{"formula": "Mn₅Tl₂Al", "sg": "I4/mmm", "xc": "PBEsol", "remark": "not the ground state", "elastic constant C13 [GPa]": 87.47, "elastic constant C33 [GPa]": 143.1, "elastic constant C44 [GPa]": 60.87, "largest spin moment on one atom [μB]": 2.422, "Poisson's ratio (Hill average)": 0.308, "longitudinal speed of sound in a polycrystal [km/s]": 4.264}
{"formula": "Sr2TeBr2", "sg": "R-3m", "xc": "rev-vdW-DF2", "elastic constant C13 [GPa]": 10.78, "elastic constant C33 [GPa]": 19.66, "elastic constant C44 [GPa]": 7.94, "Poisson's ratio (Hill average)": 0.270}
{"formula": "HfTiNbPb", "sg": "P4mm", "xc": "r2SCAN", "elastic constant C13 [GPa]": 86.46, "elastic constant C33 [GPa]": 172.6, "elastic constant C44 [GPa]": 67.02, "Poisson's ratio (Hill average)": 0.308, "longitudinal speed of sound in a polycrystal [km/s]": 4.189, "transverse speed of sound in a polycrystal [km/s]": 2.206}
{"formula": "CrRhGa", "sg": "P3m1", "xc": "r2SCAN", "elastic constant C13 [GPa]": 83.44, "elastic constant C33 [GPa]": 287.8, "elastic constant C44 [GPa]": 64.04, "largest spin moment on one atom [μB]": 3.282, "Poisson's ratio (Hill average)": 0.321, "longitudinal speed of sound in a polycrystal [km/s]": 5.278}
{"formula": "AuCu2Al", "sg": "P4/mmm", "xc": "r2SCAN", "elastic constant C13 [GPa]": 132.6, "elastic constant C33 [GPa]": 185.6, "elastic constant C44 [GPa]": 75.76, "Poisson's ratio (Hill average)": 0.355, "longitudinal speed of sound in a polycrystal [km/s]": 4.536, "transverse speed of sound in a polycrystal [km/s]": 2.149}
{"formula": "InAsS₄", "sg": "I-4", "xc": "HSE06", "elastic constant C13 [GPa]": 15.84, "elastic constant C33 [GPa]": 29.37, "elastic constant C44 [GPa]": 15.69, "Poisson's ratio (Hill average)": 0.240, "longitudinal speed of sound in a polycrystal [km/s]": 3.050, "transverse speed of sound in a polycrystal [km/s]": 1.784}
{"formula": "Sr₂AsBr", "sg": "R-3m", "case": "on the lattice of Sr2AsCl", "xc": "HSE06", "elastic constant C13 [GPa]": 24.83, "elastic constant C33 [GPa]": 46.79, "elastic constant C44 [GPa]": 23.14, "Poisson's ratio (Hill average)": 0.255, "longitudinal speed of sound in a polycrystal [km/s]": 3.877, "transverse speed of sound in a polycrystal [km/s]": 2.223}
{"formula": "HfSeHBr", "sg": "R3m", "xc": "LDA", "elastic constant C13 [GPa]": 13.19, "elastic constant C33 [GPa]": 54.41, "elastic constant C44 [GPa]": 14.45, "Poisson's ratio (Hill average)": 0.238}